Formula	Symmetry	System	Functional	Remark	Result
amorphous SiO2 with 4.1 Si-CH3 per nm²	-	one impact of a neutral 25 eV Ar atom, incident along the normal, aimed at a point 0.1 Å from the highest Si atom, on a line that passes 1.28 Å from H 1.7 Å above the top and 1.40 Å from C 0.8 Å above the top, slab at 0 K	r2SCAN molecular dynamics	the total energy wasn't well conserved; one trajectory, not a mean; a learned potential made the glass	total kinetic energy of the atoms remaining at the end of the 548 fs trajectory 5.69 eV; change in potential energy ΔU at the end of the trajectory, t = 548 fs 4.94 eV; energy dissipated by the damping representing the surrounding solid by the end of the 548 fs run 12.50 eV
the reaction Si3H8* → SiH3SiH2SiH2* + H* on Si-terminated MnP-type RhSi(011) (axes b < a < c) precovered with 4.4 PF3 per nm²	-	1.58 nm² cell	harmonic transition-state theory on rev-vdW-DF2	this method missed its lab check on clean surfaces' barriers; the saddle has no imaginary mode on a rigid slab	log10 of the site-normalized backward rate constant in s⁻¹ at unit coverages, 300 °C 8.5
In-Zn-O in the amorphous phase (In:Zn at. ratio 1:2)	-	O atom (bonded to 4 Zn; 3.66 Å from the defect) at an O vacancy holding one H (charge +1; as H on metal; the missing O was bonded to 4 Zn; nearest metals Zn at 1.8 Å, Zn at 1.8 Å, Zn at 2.0 Å, Zn at 2.4 Å and Zn at 3.1 Å)	LAK on r2SCAN geometries	such values missed their lab check; a learned potential made the glass	C_Q(¹⁷O) 2.52 MHz
Ga-Zn-O in the amorphous phase (Ga:Zn at. ratio 2:1)	-	O atom (bonded to 2 Ga and 1 Zn; 2.89 Å from the defect) at an O vacancy holding two H (charge 0; as two H on metals; the missing O was bonded to 2 Ga and 1 Zn; nearest metals Ga at 1.7 Å, Zn at 1.8 Å, Ga at 2.1 Å, Ga at 3.0 Å and Ga at 3.3 Å)	r²SCAN	not checked against measurements; a learned potential made the glass; with the core hole its sign may differ	initial-state contribution to the O 1s binding energy shift from the average over O atoms in the defect-free film -0.04 eV; initial-state O 1s core-level binding energy shift relative to the same atom in the defect-free structure -0.04 eV
4H-polytype SiC(000-1) with a single H on each top C atom, after it has adsorbed 2.0 H per nm²	-	reaction H(g) → H(surface), 0.98 nm² cell	rev-vdW-DF2//r2SCAN+rVV10	r2SCAN+rVV10 missed its lab check on metals; a rebuilt layer, which a real surface needn't reach; on the hexagonally stacked one of this polytype's two terraces	average reaction energy from zero to this coverage -2.09 eV
reaction Ir(C2H4)2(acac)(g) + 21/4 O2(g) → Ir(s) + 2 C2H4(g) + 4 CO2(g) + CO(g) + 7/2 H2O(g)	-	acac: acetylacetonate	optB88-vdW//rev-vdW-DF2	this method missed its lab check, putting depositions too far uphill	ΔE_rxn (electronic) -20.54 eV; Gibbs free energy change at 200 °C for gaseous reactants and products each at 1 bar -23.59 eV; Gibbs free energy change at 300 °C for gaseous reactants and products each at 1 bar -24.21 eV; Gibbs free energy change at 400 °C for gaseous reactants and products each at 1 bar -24.82 eV
amorphous In-Ga-Zn oxide (In:Ga:Zn = 5:1:6)	-	O atom (bonded to 2 In and 1 Ga; 2.99 Å from the defect) at an O vacancy with one H 3.2 Å away (charge -1; as H on metal; the missing O was bonded to 1 In, 1 Ga and 1 Zn; the metals nearest to the vacant site are In at 1.7 Å, In at 2.0 Å, In at 2.3 Å, Zn at 2.3 Å and Zn at 3.7 Å)	HSE06 on r2SCAN geometries	such values missed their lab check; a learned potential made the glass; the structure isn't a minimum in HSE06; metals trap two of the electrons, and in HSE06 such forms are almost never as stable as charge +1	C_Q(¹⁷O) -4.48 MHz
Co	Fm-3m, #225	solute element Al at the (111)-oriented free surface, unreconstructed, with the B step (close-packed, with a triangular microfacet), on the vicinal (332) surface with terraces 11.3 Å wide, one Al per 7.3 Å of step, with Al in place of a step-edge Co atom	r2SCAN+rVV10 on rescaled PBEsol geometries	-	μ(Al) 0.1 μ_B
Ru(CH2CHCH2)2(cod)(g) + SiH2Cl2(g) → Ru(CH2CHCH2)(cod)Cl(g) + SiH2ClCH2CHCH2(g)	-	cod: 1,5-cyclooctadiene	transition-state theory with Eckart tunneling on ωB97M-V//ωB97X-D3(BJ)	not checked against measurements; part of the path wasn't followed, so the barrier may be higher	log10 of the per-collision reaction probability at 100 °C in the high-pressure limit -25.0; log10 of the per-collision reaction probability at 200 °C in the high-pressure limit -20.9; log10 of the per-collision reaction probability at 300 °C in the high-pressure limit -18.3; log10 of the per-collision reaction probability at 400 °C in the high-pressure limit -16.4
near-interface trivalent silicon (two N back bonds, one O back bond), Si4O5N2 on Si(001)	-	1.9 Å into the amorphous Si4O5N2 from interface 1, total charge 0, reaction: Si-Cl + H2O → Si-OH + HCl	r2SCAN+rVV10	one path at one site in one model; more than one step, with one saddle converged; not checked against measurements	E(TS) w.r.t. isolated passivated site (q = 0) + gas-phase H2O 1.15 eV
otherwise clean AlN(10-10)	-	reaction SiH4(g) + NH2* → NH(SiH3)* + H2(g) (exchange with a surface group; the two bonds swap partners) at a surface Al atom, a neighbouring N bears H, 1.23 nm² cell	ωB97M-V//r2SCAN+rVV10	not checked against measurements; other bonds change too	reaction energy from separated reactants to separated products -0.85 eV; reaction energy excluding product desorption (separated reactants to adsorbed products) -1.11 eV; desorption energy of the volatile product 0.25 eV
Si(111), with one H on each top Si atom	-	band of the bend of SiH bonded to three Si (18 modes per cell), 1.2 nm² cell	r2SCAN+rVV10	not checked against measurements	out-of-plane IR intensity per cell 0.0 km/mol
wurtzite GaN	P63mc, #186	(F_{i}–Cd_{Ga}) defect complex, charge -1, spin 1/2, about C1 symmetry, nucleus: N with 4 Ga at 1.94 to 1.96 Å, 2.78 Å from the atom with the most spin	HSE	-	PAW-sphere p spin population of the atom 0.061 electrons
the reaction (Cp)* + O* → cyclo[CCHCHCHCH]* + OH* on Cu(111)	-	-	RPBE//rev-vdW-DF2	-	Ea relative to separately adsorbed reactants 1.15 eV
α-quartz GeO2	-	interstitial F diffusion, path: the lowest for long-range travel along one line, charge +1	GGA-PBEsol	a rival form or path lies close; not checked against measurements	activation volume for migration (positive when the barrier increases with pressure) 3.0 Å3; strain derivative of the migration barrier for biaxial strain in the (001) plane (tensile positive) 4 meV/%; minimum strain derivative of the migration barrier over orientations, uniaxial stress along [100] (tensile strain positive) -10 meV/%; maximum strain derivative of the migration barrier over orientations, uniaxial stress along [100] (tensile strain positive) 25 meV/%
amorphous In-Ga-Zn oxide (In:Ga:Zn = 1:4:1)	-	O atom (neighbours Ga at 1.88 Å (which has 3 O), Zn at 1.92 Å (4 O), In at 2.09 Å (5 O); 2.92 Å from the defect) at an O vacancy (charge 0; the missing O was bonded to 3 Ga and 1 Zn; nearest metals Ga at 1.4 Å, Ga at 1.8 Å, Ga at 2.4 Å, Zn at 2.5 Å and Ga at 3.7 Å), 1 eV broadening, energy scale calibrated to ZnO's measured peak	r2SCAN with a full core hole	not checked against measurements; a learned potential made the glass	maximum cross-section σ_max of the 1st of 4 O K-edge absorption peaks 0.95 Mb; absolute height of the 2nd of 4 peaks in the oxygen K-edge absorption spectrum 0.74 Mb; O K-edge NEXAFS cross section at the 3rd of 4 maxima 0.54 Mb; O K-edge absorption cross section at the 4th of 4 peaks 0.45 Mb
fluorinated (-111) surface of monoclinic ZrO2 with 18.0 F atoms per nm²	-	reaction Zr(N2H4)* + N2H4(g) → Zr(N2H4)2* at a top Zr atom (originally bonded to 6 F; already out on the surface, 6.4 Å from its lattice site), in a rebuilt form of the surface, 1.33 nm² cell	RPBE//r2SCAN+rVV10	not checked against measurements; a state may be metastable; includes a rearrangement of the surface; the surface has many rebuilt forms, and lower ones may exist; the surface is metastable, as it has a lower form	reaction energy of the ligand uptake step -1.15 eV
AlSb (F-43m) with Ge replacing 1.56% of the Al atoms (2.7×10²⁰ cm⁻³)	-	periodic array of neutral dopants, at the undoped r2SCAN+rVV10 lattice	r²SCAN	not checked against measurements	mean stress-free linear lattice strain 0.036 %; solute lattice expansion coefficient (linear strain per solute number density) 1.35 Å3; calculated band gap change due to dopant-induced lattice strain alone 0.001 eV
In-Zn-O in the amorphous phase (In:Zn at. ratio 1:1)	-	Zn atom (bonded to 4 O; 3.28 Å from the defect) at an O vacancy holding two H (charge +2; as one H on metal and a hydroxyl; the missing O was bonded to 3 In; nearest metals In at 1.9 Å, In at 2.3 Å, In at 2.7 Å, Zn at 3.3 Å and Zn at 3.4 Å)	HSE06 on r2SCAN geometries	such values missed their lab check; a learned potential made the glass; includes a lasting rearrangement of the glass	QCC C_Q for Zn-67 32.3 MHz
amorphous In-Ga-Zn oxide (In:Ga:Zn = 2:1:3)	-	O atom (bonded to 3 In and 1 Zn; 2.92 Å from the defect) at an O vacancy holding one H (charge -1; as H on metal; the missing O was bonded to 3 In; nearest metals In at 2.1 Å, In at 2.6 Å, In at 2.6 Å, Ga at 2.6 Å and Ga at 3.1 Å)	LAK on r2SCAN geometries	such values missed their lab check; a learned potential made the glass; the structure isn't a minimum in HSE06; it may ionize in a larger cell; metals trap two of the electrons, and in HSE06 such forms are almost never as stable as charge +1	C_Q(¹⁷O) 2.65 MHz
Ga-Zn-O in the amorphous phase (Ga:Zn at. ratio 1:2)	-	O atom (bonded to 1 Ga and 3 Zn; 2.90 Å from the defect) at an O vacancy (charge +2; the missing O was bonded to 1 Ga and 3 Zn; nearest metals Zn at 2.5 Å, Zn at 2.7 Å, Zn at 2.8 Å, Zn at 2.9 Å and Ga at 3.0 Å)	HSE06 on r2SCAN geometries	such values missed their lab check; a learned potential made the glass; includes a lasting rearrangement of the glass	C_Q(¹⁷O) -2.69 MHz
aqueous Si-C hydrolysis of low-k OSG (cluster model Si(OH)3-CH3)	-	6 further explicit waters, in pure water, dissociative path	ωB97M-V/C-PCM//B3LYP-D4	this method missed its lab check; the change with temperature is unreliable	log10 k (Eyring, per bond, k in s⁻¹, 80 °C, pure water) -18.4; log10 k (Eyring, per bond, k in s⁻¹, 160 °C, pure water) -14.4
aqueous conversion of [VO(C6H5O7)(OH)(H2O)]⁻ (distorted octahedral, singlet, ligand bound by 1 alcohol O and 2 carboxyl O, protonated at carboxyl O) to [VO2(C6H6O7)(H2O)]⁻ (trigonal bipyramidal, singlet, ligand bound by 1 alcohol O and 1 carboxyl O, protonated at carboxyl O ×2)	-	balanced by liquid water; ligand, in any protonation state: citrate	ωB97M-V/SMD//B3LYP-D4 with no outer waters	not checked against measurements	ΔG° at 25 °C -2.3 kJ/mol
the gas-phase ligand exchange Ti(CH3)Cl3 + SiH2I2 → TiCl3I + SiH2ICH3	-	-	transition-state theory with Eckart tunneling on CCSD(T)//ωB97X-D3(BJ)	not checked against measurements; its basis overbinds saddles with such heavy atoms, so the barrier is probably too low	log10 k at 100 °C (high-pressure limit, k in cm³ molecule⁻¹ s⁻¹) -31.0; log10 k at 200 °C (high-pressure limit, k in cm³ molecule⁻¹ s⁻¹) -27.9; log10 k at 300 °C (high-pressure limit, k in cm³ molecule⁻¹ s⁻¹) -25.9; log10 k at 400 °C (high-pressure limit, k in cm³ molecule⁻¹ s⁻¹) -24.5